PBEsol run on Fe2InSi (space group No. 123) (remark: without LO-TO splitting) finished: highest-frequency Γ mode without LO–TO splitting = 340 cm^-1